{"formula": "gas-phase dissociative ionization e⁻ + MoO2(OEt) → MoO2 + OEt⁺ (rearranged) + 2 e⁻", "xc": "r2SCAN-D4//ωB97X-D3(BJ)", "remark": "not checked against measurements", "thermochemical onset at 0 K [eV]": 10.81}
{"formula": "the gas-phase dissociative electron attachment e⁻ + SbCl2(NMe2) → SbCl2 + NMe2⁻", "xc": "PBE0-D3(BJ)//ωB97X-D3(BJ)", "remark": "not checked against measurements", "thermochemical onset at 0 K [eV]": 1.89}
{"formula": "gas-phase ion-pair formation e⁻ + AcOMe → OAc⁻ + CH3⁺ + e⁻", "case": "parent molecule: methyl acetate", "xc": "CCSD(T)//ωB97X-D3(BJ)", "remark": "not checked against measurements", "thermochemical onset at 0 K [eV]": 10.29}
{"formula": "the gas-phase dissociative electron attachment e⁻ + CH2Cl → CHCl + H⁻", "xc": "B2GP-PLYP-D3(BJ)//ωB97X-D3(BJ)", "remark": "not checked against measurements; a ground state's spin is unsure", "thermochemical onset at 0 K [eV]": 3.88}
{"formula": "the gas-phase dissociative electron attachment e⁻ + Re(O)H → ReH + O⁻", "xc": "B2GP-PLYP-D3(BJ)//ωB97X-D3(BJ)", "remark": "not checked against measurements; includes a large, rough spin-orbit shift; a ground state's spin is unsure", "thermochemical onset at 0 K [eV]": 5.20}
{"formula": "Br⁻ formation from gaseous LaBr₂ by electron-induced ion-pair dissociation, leaving LaBr⁺", "xc": "PBE0-D3(BJ)//ωB97X-D3(BJ)", "remark": "not checked against measurements", "thermochemical onset at 0 K [eV]": 6.97}
{"formula": "O-atom loss on electron ionization of gaseous AsOBr₂ (products: AsBr₂⁺ + O + 2 e⁻)", "xc": "B2GP-PLYP-D3(BJ)//ωB97X-D3(BJ)", "remark": "not checked against measurements", "thermochemical onset at 0 K [eV]": 11.57}
{"formula": "gas-phase dissociative electron attachment e⁻ + Mg(NH2)(OtBu) → Mg(NH2) + OtBu⁻", "xc": "PBE0-D3(BJ)//ωB97X-D3(BJ)", "remark": "not checked against measurements", "thermochemical onset at 0 K [eV]": 2.26}
{"formula": "gas-phase dissociative electron attachment e⁻ + RuMeCl2 → RuMeCl + Cl⁻", "xc": "r2SCAN-D4//ωB97X-D3(BJ)", "remark": "not checked against measurements; a ground state's spin is unsure", "thermochemical onset at 0 K [eV]": 0.32}
{"formula": "gas-phase dissociative electron attachment e⁻ + Co(NMe2)2 → Co(NMe2)⁻ + NMe2", "xc": "ωB97M-V//ωB97X-D3(BJ)", "remark": "not checked against measurements", "thermochemical onset at 0 K [eV]": 1.95}
{"formula": "the gas-phase ion-pair formation e⁻ + As(SH)2 → As(SH)⁺ + SH⁻ + e⁻", "xc": "PBE0-D3(BJ)//ωB97X-D3(BJ)", "remark": "not checked against measurements", "thermochemical onset at 0 K [eV]": 8.62}
{"formula": "the gas-phase dissociative ionization e⁻ + AlF3(OMe2) → AlF3 + Me2O⁺ + 2 e⁻", "xc": "ωB97M-V//ωB97X-D3(BJ)", "remark": "not checked against measurements", "thermochemical onset at 0 K [eV]": 11.25}